{"compound": "SrPd₄Bi₂", "space_group": "P4₂/mnm", "method": "BEEF-vdW", "remark": "doubtful: it includes the strain energy of another functional's geometry", "formation enthalpy [eV atom⁻¹]": -0.4}
{"compound": "SrIr", "space_group": "Pnma", "method": "PET-OMat-S (machine-learned potential)", "formation enthalpy [eV atom⁻¹]": -0.3}
{"compound": "ordered Cs₀.₅Na₁.₅LaRuO₆", "space_group": "P4̄m2", "method": "SevenNet-l3i5 (machine-learned potential)", "formation enthalpy [eV atom⁻¹]": -1.6}
{"compound": "Fe₃Ni₂Cu", "space_group": "C2", "method": "PET-OMat-S (machine-learned potential)", "formation enthalpy [eV atom⁻¹]": 0.0}